## CaSnTeSe in P4/mmm
r2SCAN+rVV10 results
computed band gap E_g: 0.00 eV

## InGa4As5(102) in P2_1
r2SCAN+rVV10 results
γ_surf: 0.71 J/m²

## Na12BiNb3O16 in R3m, neutral O vacancy, O-rich
r²SCAN results
ΔE_f: 2.41 eV

## CuAl2O4 spinel
r²SCAN results
site magnetic moment (max.): 0.68 Bohr magnetons
magnetic polarization J: 0.00 T

## MgZnAs4 in P222_1
r²SCAN results
shear modulus μ: 26 GPa
E: 65 GPa

## Fe5SiB2(112) in I4/mcm
r²SCAN results
γ_surf: 2.39 J/m²

## Ti4Nb2HgB10O2 in P-6m2
r²SCAN results
total magnetic moment per atom: 0.00 μB/atom

## Fe4Ni5Al10(101) in I4/m
r²SCAN results
work function Φ: 4.53 eV